Calculated properties

Crystal  Space group  experimental value  Method  Remark  Formation energy [eV per atom]
intermetallic Fe₄Ni₅  I4/mmm, tetragonal  -  DFT-LDA  doubtful: it includes the strain energy of another functional's geometry  0.03
Cs₃H₂F  P3̄m1, trigonal  -  PET-MAD-S 1.6 (machine-learned potential)  -  -1.12
Li₂BaSnSTeSe₂  Cm, monoclinic  -  GGA-PBEsol  -  -1.12
palladium selenide Pd₃Se₂  R32, rhombohedral  -  GGA-PBEsol  -  -0.30
tungsten nitride WN  F4̄3m, cubic  WN (δ, WC-type, P-6m2): formation enthalpy -24.5 kJ/mol (298 K)  MACE-MPA-0 (machine-learned potential)  -  0.10
La2Au6Si  P-3m1  -  r²SCAN  -  -0.65
La2PtP2  P63/mmc  -  HSE  doubtful: it includes the strain energy of another functional's geometry  -1.68
rhodium zinc arsenide Rh₃Zn₂As  P3̄m1, trigonal  -  r²SCAN-L  -  -0.39
zirconium cobalt nickel silicide Zr₂Co₃NiSi₄  C222, orthorhombic  -  PET-OMat-S (machine-learned potential)  -  -0.80
Mg₃HgSe₂Te₂  Amm2, orthorhombic  -  PET-OMat-S (machine-learned potential)  -  -0.82
Mg6Pd8ZnCd  Cmmm  -  optPBE-vdW  doubtful: it includes the strain energy of another functional's geometry  -0.68
AgGe₂Te₃  C2/c, monoclinic  -  HSE  doubtful: it includes the strain energy of another functional's geometry  -0.04
CeBiO2Te  P21/m  -  optPBE-vdW  -  -1.99
Sn₂Cd₃SeTe₄  Cm, monoclinic  -  AM05  doubtful: it includes the strain energy of another functional's geometry  -0.21
scandium telluride ScTe  P6₃/mmc, hexagonal  -  r²SCAN  -  -1.33
potassium indium iodide KInI₃  R3̄, rhombohedral  -  GGA-PBEsol  -  -1.03